Calculated properties

- tetragonal Ti5In2Sb [I4/mmm, #139]: PET-OMAD-S (machine-learned potential) single-crystal elastic constant C44 76.66 GPa, Hill-averaged Poisson ratio 0.312, polycrystalline longitudinal sound velocity 4.891 km/s, isotropic aggregate V_S 2.555 km/s, Debye temperature from elastic constants 325.8 K